Computed values

MgNbRuAl (F-43m) was studied in N12 (remark: doubtful), where its hole conductivity effective mass (directional harmonic mean) equals 0.614 m_0.
C6H4Br2O2Se (Pc) (at 0.5 gigapascals) was studied in DFT-LDA (remark: doubtful), where its hole conductivity effective mass (directional harmonic mean) equals 4.726 m_0.
Within DFT-LDA, rhombohedral KNbO3 (R3m) (-3% biaxial strain in the (11-20) plane) is found to have a hole conductivity effective mass (directional harmonic mean) of 1.382 m_0, a strain energy per atom of 26.14 meV atom⁻¹ and an average of the two in-plane principal stresses (tension taken as positive) of -11.63 GPa.
WS3 (Pbcn) (at 0.5 gigapascals) was studied in TM, where its hole conductivity effective mass (directional harmonic mean) equals 1.461 m_0.
Within DFT (PBEsol), KAuCdTe2 (P2/c) is found to have a hole conductivity effective mass (directional harmonic mean) of 0.532 m_0, a G_Hill of 4.23 GPa, a VRH-averaged elastic modulus E of 11.66 GPa, a Hill-averaged Poisson ratio of 0.378 and a longitudinal sound velocity vl (polycrystalline) of 1.898 km/s.
BaSrHf2O6 (R3m) was studied in HSE06 hybrid DFT (remark: doubtful), where its hole conductivity effective mass (directional harmonic mean) equals 1.206 m_0.
NaScTe2 (R-3m) was studied in DFT (PBEsol), where its hole conductivity effective mass (directional harmonic mean) equals 0.259 m_0, its G_Hill equals 20.98 GPa, its VRH-averaged elastic modulus E equals 52.50 GPa, its C11 equals 72.15 GPa and its C12 equals 19.87 GPa.
Within DFT-LDA, C14H14Cl2N2OZn (P-1) (at 2 gigapascals) (remark: doubtful) is found to have a hole conductivity effective mass (directional harmonic mean) of 1.712 m_0.
Rb2LiAuH6 (I4/mmm) (-0.5% uniaxial deformation along [100]) was studied in PBEsol+D3 (remark: doubtful), where its hole conductivity effective mass (directional harmonic mean) equals 0.823 m_0.
Within SCAN+rVV10, C3H3IN2O3 (P21/m) (remark: doubtful) is found to have a hole conductivity effective mass (directional harmonic mean) of 1.985 m_0.
Within r²SCAN-L, AgTaO3 (C2/m) (at 3 GPa) (remark: doubtful) is found to have a hole conductivity effective mass (directional harmonic mean) of 1.379 m_0.
TlNO2 (P3121) (-1.2% biaxial strain in the (0001) plane) was studied in SG4, where its hole conductivity effective mass (directional harmonic mean) equals 1.412 m_0, its strain energy per atom equals 0.810 meV atom⁻¹ and its average of the two in-plane principal stresses (tension taken as positive) equals -0.511 GPa.